First-principles data

Q: What does r2SCAN+U give for La16AgNi7O32 (P-1) (remark: the magnetic order is undecided)?
A: The highest magnetic moment on any atom is 1.62 μB, the saturation magnetization is 0.01 T and the energetic preference for ferromagnetism over the lowest-lying alternative ordering is -80.2 meV per magnetic atom.

Q: What does r2SCAN give for MnSi (P4/mmm)?
A: The highest magnetic moment on any atom is 1.71 μB, the saturation magnetization is 0.00 T, the absolute value of the spin polarization at EF is 0.00 % and the energetic preference for ferromagnetism over the lowest-lying alternative ordering is -66 meV per magnetic atom.
As measured, MnSi (B20, P213) has a saturation magnetisation of 0.205 T (bulk). As measured, MnSi (cubic B20, P213) has an ordered moment of 0.4 μB (for Mn, helimagnetic ordered state).

Q: What does r2SCAN give for ScTiN (R-3m) (remark: the magnetic order is undecided)?
A: The highest magnetic moment on any atom is 0.09 μB, the saturation magnetization is 0.05 T, the absolute value of the spin polarization at EF is 11 % and the energetic preference for ferromagnetism over the lowest-lying alternative ordering is 0.0 meV per magnetic atom.

Q: What does r2SCAN give for MnRu3 (P63/mmc)?
A: The highest magnetic moment on any atom is 3.27 μB, the saturation magnetization is 0.25 T, the absolute value of the spin polarization at EF is 4 % and the energetic preference for ferromagnetism over the lowest-lying alternative ordering is 167 meV per magnetic atom.